Relaxed structures from a DFT study of one Zn atom on free-standing monolayer 1H-WSe2 with a vacancy of one W and all its six Se neighbours

They can include metastable forms and reference structures, such as a clean host or a free molecule. Learned potentials proposed many of the starting structures, and made any amorphous part.

A slab (Se48W26Zn), relaxed in r2SCAN+rVV10:
75
Lattice="14.8463 8.5715 0 -14.8463 8.5715 0 0 0 17" pbc="T T F"
Se 1.597 4.642 6.846
Se -4.901 4.7 6.849
Se -8.256 4.766 6.843
Se 8.253 4.769 6.842
Se -10.03 7.639 6.843
Se -6.62 7.611 6.848
Se -3.287 7.606 6.844
Se -0.004 7.611 6.842
Se 3.28 7.605 6.846
Se 6.615 7.615 6.845
Se -4.947 10.499 6.846
Se 4.945 10.499 6.848
Se 8.325 10.465 6.849
Se -3.223 13.438 6.846
Se 3.216 13.438 6.843
Se -3.006 1.736 6.852
Se -1.607 4.629 6.852
Se 4.901 4.705 6.851
Se 10.033 7.647 6.852
Se -11.826 10.31 6.864
Se -8.325 10.47 6.854
Se -1.624 10.545 6.851
Se 1.616 10.545 6.854
Se 0.005 13.658 6.865
Zn -0.012 0.011 8.501
W -1.371 2.733 8.5
W -4.823 2.785 8.5
W 1.374 2.76 8.5
W 4.816 2.785 8.5
W -9.937 5.737 8.5
W -6.581 5.686 8.5
W -3.264 5.672 8.5
W -0.006 5.671 8.5
W 3.261 5.668 8.5
W 6.584 5.696 8.5
W 9.931 5.741 8.5
W -11.773 8.366 8.5
W 11.793 8.393 8.5
W -8.31 8.563 8.5
W -4.951 8.573 8.5
W -1.641 8.593 8.5
W 1.634 8.594 8.5
W 4.946 8.573 8.5
W 8.301 8.562 8.5
W -6.626 11.431 8.5
W 6.631 11.428 8.5
W -3.278 11.483 8.5
W 3.276 11.486 8.5
W -0.004 11.579 8.5
W -1.704 14.572 8.5
W 1.716 14.584 8.5
Se -3.007 1.736 10.149
Se -1.607 4.63 10.149
Se 4.901 4.706 10.149
Se 10.033 7.647 10.149
Se -11.825 10.31 10.136
Se -8.325 10.47 10.146
Se -1.624 10.545 10.149
Se 1.616 10.545 10.146
Se 0.005 13.658 10.135
Se 1.597 4.642 10.155
Se -4.901 4.701 10.151
Se -8.256 4.766 10.158
Se 8.253 4.768 10.158
Se -10.03 7.639 10.157
Se -6.62 7.611 10.152
Se -3.287 7.606 10.156
Se -0.003 7.611 10.158
Se 3.28 7.606 10.154
Se 6.615 7.615 10.156
Se -4.946 10.499 10.154
Se 4.945 10.499 10.152
Se 8.325 10.465 10.151
Se -3.223 13.438 10.154
Se 3.216 13.438 10.157
